Calculated properties

* aluminum nitride [No. 186], ordered alloy formed by replacing 1 out of every 2 Al atoms with Sc, wurtzite structure, neutral AlScN2 cell of symmetry P3m1, Sc fills whole (0001) planes, in shear on (10-10) along [-12-10], other stresses relaxed: RPBE shear stress based on instantaneous area at a shear strain γ of 1.4% 1.02 GPa, shear stress based on instantaneous area at a shear strain γ of 3.5% 2.51 GPa, shear stress based on instantaneous area at a shear strain γ of 7% 4.76 GPa, shear stress based on instantaneous area at a shear strain γ of 10.5% 6.55 GPa, shear stress based on instantaneous area at a shear strain γ of 14% 7.74 GPa, shear stress based on instantaneous area at a shear strain γ of 17.5% 8.21 GPa
* Bi_2 on H-terminated Si(100)-(2×1), one H per dimer atom, lowest form found, unreacted with the surface: r2SCAN+rVV10 (remark: this method missed its lab check) E_bind per atom, free-atom reference (positive = stable) 1.27 eV
* peracetic acid (PAA) oxidation of the Si–Si bond of the Si model cluster SiH₂(OH)–Si(OH)₃ in aqueous solution, 3 further explicit waters, etchant at 1 mol/L, multistep oxidation: LC-ωPBE-D3(BJ)/SMD//B3LYP-D4 (remark: this method missed its lab check) free energy of activation ΔG_act (25 °C, max. rise from reactants or any prior minimum) 77.8 kJ/mol, log10 of the Eyring rate constant per bond (s⁻¹) at 25 °C and 1 M etchant -0.8
* C out-diffusion at the Ru(0001) surface, 1.7 C atoms/nm², from its most stable site up to 2.15 Å deep to that on the surface: r2SCAN+rVV10 + harmonic transition-state theory on rescaled rev-vdW-DF2 geometries and vibrations common logarithm of the first-order rate constant (s⁻¹) at 200 °C 9.1, common logarithm of the first-order rate constant (s⁻¹) at 300 °C 9.8, common logarithm of the first-order rate constant (s⁻¹) at 400 °C 10.3
* gas-phase dissociative electron attachment e⁻ + Rh(MeCp)(CO)2 → Rh(MeCp)(CO)⁻ + CO: ωB97M-V//ωB97X-D3(BJ) (remark: not checked against measurements) thermodynamic threshold energy at 0 K 0.73 eV
* hexagonal cobalt [No. 194], H interstitial (Hᵢ), ferromagnetic, under 1 bar of H2, if no compound forms: r2SCAN on rescaled RPBE geometries (remark: this functional tends to overestimate metals' moments) log₁₀ c_eq (dissolved H atoms per host atom, T = 100 °C) -5.3, log₁₀ c_eq (dissolved H atoms per host atom, T = 400 °C) -4.4, log₁₀ c_eq (dissolved H atoms per host atom, T = 800 °C) -4.0
* calcium-doped HfO₂ in the polar Pca2_1 phase, Ca on 3.12% of cation sites with compensating V_O on 1.56% of O sites, (111) film at -2% biaxial strain, one quasi-random Hf31CaO63 cell: HSE06 on r2SCAN+rVV10 geometries (remark: not checked against measurements) calculated bandgap (counting any defect levels) 5.3 eV
* vacuum-separated Hf₀.₅Zr₀.₅O₂ (011) slab containing 8 cation planes and constructed from the non-centrosymmetric orthorhombic structure (space group Pca2_1), polar axis c, Hf and Zr in alternate planes, with 1 × (O replaced by N on the positive face and O replaced by F on the negative face) per 37 Å² cell: r2SCAN+rVV10 (remark: not checked against measurements) specific surface energy (mean of both faces, relative to the crystal and free HF and NH3 and H2O at 0 K) 2.0 J/m2, energy relative to the bulk monoclinic (P21/c) phase and free HF and NH3 and H2O at 0 K 634.4 meV per cation, ΔE_bulk of the parent phase relative to the m-phase (P21/c) 38.7 meV per cation, vacuum level (VL) offset of the +P face with respect to the −P face -0.18 eV
* reaction of TiCl₄ with HCOOH to form Ti(HCOO)Cl₃ and HCl in the gas phase: ωB97X-D3(BJ) ΔS of reaction at 1 bar and 298 K -9.0 J/(mol K), ΔZPE_rxn -11.8 kJ/mol
* perovskite BaTiO₃ with 1 Mg_Ti and 2 Ta_Ti substitutions in 8 formula units, lowest arrangement found, stress-free, space group Cm: r2SCAN+rVV10 (remark: not checked against measurements) mean Ba–X distance (X = bonded atom) 2.849 Å, minimum bond length around Ba 2.738 Å, ECN of Ba 11.9, largest barium shift from the ideal position 0.13 Å, mean Mg–X distance (X = bonded atom) 2.104 Å, minimum bond length around Mg 2.090 Å
* reaction RhCp(CO)2* → RhCp(CO)* + CO* on Al/Rh-terminated RhAl(110): harmonic transition-state theory on r2SCAN+rVV10//rev-vdW-DF2 (remark: the same calculation in rev-vdW-DF2 missed its lab check on barriers) log10 k_f(200 °C) in s⁻¹ 10.5, log10 k_f(300 °C) in s⁻¹ 10.9, log10 k_f(400 °C) in s⁻¹ 11.2, log10 k_b (s⁻¹ per site, unit coverages) at 300 °C 3.6, log10 of the reaction probability per gas-surface collision at 300 °C 0.0
* a-SiBCN containing 8 at.% H (Si₂₈B₂₄N₅₄C₈H₁₀ cell), reaction B-C + H2 → B-H + H-C of one molecule with one B-C bond, at one 1.61 Å bond picked as typical, with the attacked B bonded to 2 N and 1 C, and the leaving C to 1 B and 3 Si at angles of 102°, 110° and 132° to the bond: r2SCAN on r2SCAN+rVV10 geometries (remark: the same calculation in r2SCAN+rVV10 missed its lab check on reaction energies; the glass is a bond-switching model; this glass's gap and easiest reactions may be those of defects) product-state energy with the free molecule plus empty glass as the zero of energy (negative = more stable) 0.30 eV
* reaction RuCp2(g) + Al(C2H5)3(g) → RuAl(s) + 2 CpH(g) + 3 C2H4(g) + 1/2 H2(g): rev-vdW-DF2 (remark: this method missed its lab check, putting depositions too far uphill) reaction energy without zero-point or thermal corrections 1.43 eV, Gibbs free energy of reaction at 200 °C and 1 bar partial pressure of each gas -1.27 eV, Gibbs free energy of reaction at 300 °C and 1 bar partial pressure of each gas -1.78 eV, Gibbs free energy of reaction at 400 °C and 1 bar partial pressure of each gas -2.27 eV
* iPrOH adsorbed on fluorinated rutile TiO2(110), with 5.2 terminal F and 5.2 bridging F per nm², coverage 0.87 per nm², intact: ωB97M-V//r2SCAN+rVV10 (remark: not checked against measurements; depends on the slab's thickness; the surface is metastable, as it has a lower form) ΔE_ads (negative means binding) -0.67 eV
* gas-phase reaction NI2 → NI + I: CCSD(T)//PBE0-D3(BJ) (remark: not checked against measurements) bond dissociation enthalpy (BDE) at 298 K 124.0 kJ/mol
* SnF₄ surface with (001) orientation, reaction Sn(acac)3* + F* + Hacac(g) → Sn(acac)4* + HF(g) at a top Sn atom (originally bonded to 6 F), 1.65 nm² cell: HSE06-D3(BJ)//r2SCAN+rVV10 (remark: not checked against measurements; a state is an ion pair, not a neutral adsorbed molecule; a state may be metastable; crowded by its periodic images) reaction energy for uptake of the ligand 0.15 eV
* isolated neutral Ba–Pt diatomic system, lowest electronic state found, the interaction energy over the bare nuclei's repulsion: scalar-relativistic r2SCAN (remark: not checked against measurements) screening function of the repulsive pair potential at 0.4 Å 0.0578, screening function of the repulsive pair potential at 0.45 Å 0.0454, screening function of the repulsive pair potential at 0.5 Å 0.0365, screening function of the repulsive pair potential at 0.6 Å 0.0243, screening function of the repulsive pair potential at 0.7 Å 0.0163, screening function of the repulsive pair potential at 0.8 Å 0.0112
* a-Al₂O₃ slab with 7.2 surface OH per nm², trichloro(propyl)silane adsorbed, 1.11 nm² cell: optB88-vdW//r2SCAN+rVV10 (remark: not checked against measurements; includes a surface proton's move; one patch of a glass that a learned potential made; the slab has a lower form) molecular E_ads, negative for exothermic adsorption -0.93 eV
* β-Ga2O3 [C2/m], Sb on Ga's site, octahedral Ga site, neutral: DFT-r2SCAN distance of the antimony atom from its nominal lattice position 0.10 Å
* pair of bare Cu(111) and, as its reference, amorphous Al₂O₃ with 7.2 OH/nm², initial uptake of HfCl4 after the inhibitor acetic acid (100 Pa; a layer with a one-molecule gap in each cell wherever it stays), precursor at 10 Pa: transition-state theory on rev-vdW-DF2//r2SCAN+rVV10 (no better than guessing on published processes) (remark: this method missed its lab check on sticking probabilities; first steps on ideal surfaces, not a film's selectivity; one patch of a glass that a learned potential made; the limits are for a further step that takes 1 s or no time; the slab has a lower form; this approach missed its lab check on selectivity; uptake on Al2O3 is rough; uptake on Cu(111) is rough) lower bound on the uptake rate on Cu(111) relative to that on Al₂O₃ at 150 °C, as log10 0.0, lower bound on the uptake rate on Cu(111) relative to that on Al₂O₃ at 350 °C, as log10 -2.4, upper bound on log10 of the uptake-rate ratio, Cu(111) to Al₂O₃, at 150 °C 10.5, upper bound on log10 of the uptake-rate ratio, Cu(111) to Al₂O₃, at 350 °C 8.6
* polar orthorhombic (Pca21) ZrO2 with C on 6.25% of the cation sites, stress-free, one quasi-random Zr30C2O64 cell: r2SCAN+rVV10 (remark: not checked against measurements) Hill-averaged bulk modulus 198 GPa, polycrystalline shear modulus in the Hill approximation 94 GPa
* CO₂* → CO* + O* on Mo(110) precovered with 10.7 O/nm², 1.12 nm² cell: r2SCAN+rVV10//rev-vdW-DF2 (remark: the same calculation in rev-vdW-DF2 missed its lab check on clean surfaces' barriers; the layer has a lower arrangement that the search missed; any barrier to entering the layer is left out) apparent activation energy relative to the gas-phase reactant -0.30 eV
* InGaZnO₄ (amorphous), O atom (neighbours Ga at 1.81 Å (which has 4 O), Ga at 1.85 Å (4 O), Zn at 2.08 Å (4 O)), defect-free, quenched sample 5: LAK ΔSCF on r2SCAN geometries (remark: not checked against measurements; a learned potential made the glass) O 1s binding energy relative to the average for oxygen in the defect-free film 0.73 eV
* 180°-twisted heterobilayer of PtSe₂ atop SnS₂ with the stacking sequence AbC BaC, sites lettered from the bottom, anions in capitals, strained to a common lattice: r2SCAN+rVV10 (remark: not checked against measurements) stacking energy with respect to AbC AcB 10.51 meV per unit cell, interlayer spacing d (between the facing atomic planes) 3.099 Å, electrostatic potential step Δφ across the slab (vacuum above minus below) -123.9 mV, in-plane rigid-layer mode frequency 15.4 cm^-1, rigid-layer breathing mode frequency 26.7 cm^-1, bottom-to-top interlayer electron transfer Δn 2.86 ×10¹² cm⁻²